We ran r2SCAN+rVV10//rev-vdW-DF2 on the Si₂H₆* + Br* → SiH₃SiH₂* + HBr* step on Sc/Si-terminated ScSi(010) in the c < a < b axis setting (remark: not checked against measurements) and found that its ΔE_rxn (species adsorbed separately) is 2.45 eV. When C₂H₄* → 2 CH₂* on the Si-terminated HfSi(210) surface (b < c < a) is calculated with optB88-vdW//rev-vdW-DF2 (remark: not checked against measurements), the ΔE_rxn (species adsorbed separately) is -0.31 eV. We ran r2SCAN+rVV10 on the etch step *AlCl + HCl(g) → *AlCl-Cl + H (on 1 Cl) (HCl splitting its H-Cl bond; once the site has reacted with 1 HCl) on bare surface of noncrystalline Al₂O₃ (at a site with one Al that starts bonded to O at 1.71, O at 1.79, O at 1.82 and Cl at 2.11 Å, 1.11 nm² cell) (remark: not checked against measurements; one patch of a glass that a learned potential made; other bonds change too; the product isn't quite the equation's) and found that its product energy relative to the separated reactants is -0.41 eV. We ran RPBE//r2SCAN+rVV10 on the etch step *TiI + *I → TiI2(g) (the Ti is an adatom, and takes I from the terrace) on Ti(0001) whose terrace holds 3.4 I atoms per nm² (1.19 nm² cell) (remark: not checked against measurements; its electronic state is in doubt; r2SCAN+rVV10's magnetism here may be an artefact; the product is barely a minimum) and found that its reaction energy with the adsorbed products as the final state is -0.10 eV.